Computed values

Calculations on the removal of one surface atom as SiF4(g) on β-Si3N4(0001) with 6.0 × 10¹⁴ F/cm² and 6.0 × 10¹⁴ NH/cm², after taking up 5.3 × 10¹⁴ HF/cm² (1.50 nm² surface cell) with rev-vdW-DF2//r2SCAN+rVV10 (remark: not checked against measurements; a rebuilt layer, which a real surface needn't reach; an upper bound) yield an E_rem, lowest value among the sites found, any ligands sourced from the surface of 3.18 eV.

Calculations on the V_O-2H complex in a-GaZnO with Ga:Zn = 2:1 (site average, EF at the conduction-band edge, referenced to ½O2 and ½H2) with HSE06 (relaxed in HSE06) (remark: a learned potential made the glass; not checked against measurements) yield an energy required to form the defect in charge state +2 of 4.32 eV and an energy required to form the defect in charge state 0 of 4.14 eV.

Calculations on a single Nb-for-Al substitution in the terminating Al plane of RuAl(100) with BEEF-vdW on rescaled rev-vdW-DF2 geometries (remark: the same calculation in rev-vdW-DF2 missed its lab check on pure metals; run without spin, though it may be magnetic) yield a substitutional formation energy E_form (Nb supplied by solid niobium, Al removed to solid aluminum) of 0.99 eV and an energy of segregation from the corresponding site 5.8 Å deep to this site (negative if favorable) of 1.12 eV.

Calculations on Co diffusion by exchange with a vacancy in RuTi (No. 221) (occupying the Ti lattice site, associated with a missing Ti atom) with PBEsol on r2SCAN geometries (remark: not checked against measurements) yield a vacancy–solute binding energy, positive for attraction of -0.19 eV.

With r2SCAN, we obtain for an O atom (bonded to 3 Ga; 3.73 Å from the defect) at interstitial H (charge -1; as a hydroxyl; nearest metals Ga at 2.3 Å, In at 2.4 Å, Ga at 2.6 Å, Zn at 2.6 Å and In at 2.6 Å) in In-Ga-Zn oxide (amorphous, 1:2:1 metal atomic ratio) (remark: such values missed their lab check; a learned potential made the glass; metals trap two of the electrons, and in HSE06 such forms are almost never as stable as charge +1; includes a lasting rearrangement of the glass) a ¹⁷O NMR quadrupolar coupling parameter C_Q of 5.29 MHz and a quadrupolar asymmetry parameter ηQ of 0.43.

Calculations on the gas-phase dissociation Ni(CO)3(NCMe) → Ni(CO)3 + MeCN (NCMe: acetonitrile) with PBE0-D3(BJ)//ωB97X-D3(BJ) (remark: not checked against measurements) yield a bond dissociation energy at 0 K of 0.60 eV.

Calculations on Ni(cyclo[CCHCHCHCH]) adsorbed on Al/Ni-terminated NiAl(110) precovered with 3.2 I per nm² (surface cell area 0.94 nm²) with rev-vdW-DF2 yield a net adsorbate charge (Bader partitioning of the electron density) of -1.51 e, a Δφ on adsorption of -0.15 eV and an upper end of the adsorbate's harmonic vibrational spectrum of 3097 cm⁻¹.

Calculations on RhO(CH2CHCH2)* → Rh(CH2CHCH2)* + O* on Rh(111) with r2SCAN+rVV10//rev-vdW-DF2 (remark: the same calculation in rev-vdW-DF2 missed its lab check; the slab's lower magnetic state isn't used) yield a forward barrier Ea,fwd, referenced to the adsorbed reactant of 0.15 eV.

Calculations on gaseous Cr(PF3)3 (name: tris(trifluorophosphine)chromium) with ωB97M-V without VV10//ωB97X-D3(BJ) (remark: not checked against measurements; a ground state's spin is unsure) yield an electronic contribution to the mean static polarizability of 18.4 Å3.

Calculations on Ba-doped, O-deficient tetragonal Hf0.5Zr0.5O2 (P42/nmc) with Ba on 3.12% of cation sites and compensating vacancies on 1.56% of O sites (Zr16Hf15BaO63 SQS supercell, one configuration, matched to the polar phase's (001) plane at 0% biaxial strain, own lowest-energy orientation) with r2SCAN+rVV10 (remark: the tetragonal cell is distorted, and is tetragonal only on average) yield a mass per unit volume of 8.052 g/cc and an effective polar phonon frequency of 240 cm⁻¹.

With r2SCAN+rVV10, we obtain for O2 occupying one selenium site in suspended monolayer InSe (remark: such values missed their lab check) a (−2/0) charge transition level above the VBM of 2.27 eV, a (−2/0) charge transition level below the CBM of -0.20 eV and an ε(0/-2) − E_vac of -4.00 eV.

Calculations on the Si-F complex formed by replacing two Cu atoms with one Si and one F in Cu (No. 225) (108-site supercell, 3.97 Å apart, on lattice sites 3.57 Å apart, sharing no host neighbours) with r2SCAN (remark: this method missed its lab check on indium's pairs in Cu and Ag) yield a binding energy of the complex (positive if association is favoured) of 0.115 eV.